DFT results

Task: estimate the ωB97M-V//ωB97X-D3(BJ) result for gaseous La(NH2)(NEtMe)2 (name: amidobis(ethylmethylamido)lanthanum).
Answer: La 6s character of the added electron's orbital in the geometry-optimised anion 43 %, La 5d character of the added electron's orbital in the geometry-optimised anion 19 %, proportion of the added electron's orbital lying outside the occupied shells of the free atoms at the optimized anion geometry 34 % and rms radius of the anion orbital holding the extra electron after geometry relaxation 3.4 Å